PbO [P4/nmm]; r2SCAN; r2SCAN electronic dielectric constant: 5.55
ScMg3 intermetallic [I-43m, cubic], (100) surface plane; r2SCAN; γ_surf: 0.9 J/m2
cerium platinum zirconium oxide (Ce8Pt2ZrO20) [C2/m, monoclinic], (510) surface plane, on: cation; r2SCAN+U; cation-site H2O adsorption energy: -1.70 eV; cation-site NH3 adsorption energy: -2.29 eV; cation-site adsorption energy of H2O relative to that of NH3: 0.59 eV
Pt3Cu2Ga2 intermetallic [Ibam, orthorhombic], (110) surface plane; r2SCAN; work function φ: 4.5 eV